crystal & case & functional & remark & result \\
\hline
hydroxylated monoclinic HfO2(-111), with 2.3 terminal OH, 2.3 bridging OH and 2.3 H2O per nm² & recoil ejection of Hf from the surface, kick along the outward normal to the Hf atom, which has 6 Hf-O bonds to the surface and lies 2.31 Å below the highest atom, 1.31 nm² cell at 0 K, one trajectory after a recoil of 20.85 eV, the departing fragment being the kicked atoms with any ligands that hung on them, less any that have broken away & r²SCAN molecular dynamics & may be off, as the trajectory didn't conserve energy well & magnetic moment within the departing fragment's atomic spheres (at 11.8 fs) 0.00 μB; magnetic moment within the departing fragment's atomic spheres (at 23.8 fs) 0.00 μB; magnetic moment within the departing fragment's atomic spheres (at 35.8 fs) 0.00 μB; magnetic moment within the departing fragment's atomic spheres (at 52.3 fs) 0.00 μB; magnetic moment within the departing fragment's atomic spheres (at 70.3 fs) 0.00 μB; magnetic moment within the departing fragment's atomic spheres (at 94.3 fs) 0.00 μB \\
initially bare amorphous InGaZnO4, then modified (O replaced by 2 F: 0.9 per nm²) & recoil ejection of GaF from the surface, kick along the outward normal to the group GaF as a whole with ligands that it shared with its neighbours, which has 3 Ga-O, 1 Ga-F and 1 F-In bonds to the surface and whose Ga lies 1.48 Å below the highest atom, 1.16 nm² cell at 0 K, one trajectory after a recoil of 17.18 eV, the departing fragment being the kicked atoms with any ligands that hung on them, less any that have broken away & r²SCAN molecular dynamics & a learned potential made the glass & magnetic moment within the departing fragment's atomic spheres (at 8.75 fs) 0.00 μB; magnetic moment within the departing fragment's atomic spheres (at 18.06 fs) 0.00 μB; magnetic moment within the departing fragment's atomic spheres (at 27.95 fs) 0.00 μB; magnetic moment within the departing fragment's atomic spheres (at 39.19 fs) 0.00 μB; magnetic moment within the departing fragment's atomic spheres (at 51 fs) 0.00 μB; magnetic moment within the departing fragment's atomic spheres (at 65.31 fs) 0.00 μB \\
initially bare Cu(111), then modified (added H: 1.5 per nm²) & recoil ejection of Cu from the surface, kick along the outward normal to the Cu atom, which has 9 Cu-Cu and 1 Cu-H bonds to the surface and lies 0.96 Å below the highest atom, 0.66 nm² cell at 0 K, one trajectory after a recoil of 4.851 eV, the departing fragment being the kicked atoms with any ligands that hung on them, less any that have broken away & r²SCAN molecular dynamics & - & magnetic moment within the departing fragment's atomic spheres (at 145.99 fs) 0.00 μB; magnetic moment within the departing fragment's atomic spheres (at 192.19 fs) 0.00 μB \\
initially bare Si(100), with buckled dimers (p(2×2)), then modified (added Cl: 13.5 per nm²) & recoil ejection of SiCl3 from the surface, kick along the outward normal to the group SiCl3 as a whole, which has 1 Si-Si bond to the surface and whose Si lies 1.88 Å below the highest atom, 1.18 nm² cell at 0 K, one trajectory after a recoil of 3.445 eV, the departing fragment being the kicked atoms with any ligands that hung on them, less any that have broken away & r²SCAN molecular dynamics & may be off, as the trajectory didn't conserve energy well & magnetic moment within the departing fragment's atomic spheres (at 532.43 fs) 0.11 μB; magnetic moment within the departing fragment's atomic spheres (at 774.89 fs) 0.08 μB; magnetic moment within the departing fragment's atomic spheres (at 890.15 fs) 0.09 μB \\
(110)-oriented aluminum with 13.3 × 10¹⁴ chlorine atoms/cm² added to its bare surface & recoil ejection of AlCl from the surface, kick along the outward normal to the group fragment of 1 Al and 1 Cl as a whole with ligands that it shared with its neighbours, which has 6 Al-Al and 1 Cl-Al bonds to the surface and whose Al lies 5.69 Å below the highest atom, 0.90 nm² cell at 0 K, one trajectory after a recoil of 6.039 eV, the departing fragment being the kicked atoms with any ligands that hung on them, less any that have broken away & r²SCAN molecular dynamics & may be off, as the trajectory didn't conserve energy well & magnetic moment within the departing fragment's atomic spheres (at 1067.74 fs) 0.00 μB; magnetic moment within the departing fragment's atomic spheres (at 1098.91 fs) 0.00 μB; magnetic moment within the departing fragment's atomic spheres (at 1145.66 fs) 0.00 μB \\